First-principles data

AgRhLa2 (R3m, rhombohedral) by r²SCAN -> L* value 75, a* (CIELAB colour) 0.00, b* value 3, CIELAB chroma C* 3
Pd2SmGe2 (I4/mmm, tetragonal) by r²SCAN -> compression modulus 122 GPa